We ran r2SCAN on monoclinic TaWRh4Ni2 (Cm, #8) (2 + 2 superlattice) and found that its mean separation ⟨d⟩ between tantalum and its 12 closest neighbors is 2.688 Å and its mean separation ⟨d⟩ between tungsten and its 12 closest neighbors is 2.669 Å.